a-InGaZnO$_4$, Ga atom (with a share of the trapped electrons; neighbours O at 1.84, 1.88 and 1.98 Å; nearest metal In at 2.65 Å; 2.17 Å from the defect) at an O vacancy holding one H (charge -1; as H on metal; the missing O was bonded to 3 In and 1 Ga; nearest metals Ga at 2.0 Å, Ga at 2.2 Å, In at 2.3 Å, In at 2.3 Å and In at 2.9 Å); r²SCAN ΔSCF (remark: not checked against measurements; a learned potential made the glass; metals trap two of the electrons, and in HSE06 such forms are almost never as stable as charge +1; includes a lasting rearrangement of the glass; without the cell's charged background, about 0.2 eV higher per unit of positive charge); Ga 2p BE shift vs. mean Ga BE of the defect-free film -0.01 eV